Calculated properties

## barium gold zinc arsenide (Ba3Au2Zn2As4) (C2/m, #12)
r²SCAN results
theoretical band gap: 0.00 eV

## TaAl6 intermetallic (I4/mmm, #139), (1 0 1) surface plane, 8.4 Å slab
DFT-LDA results
work function: 4.14 eV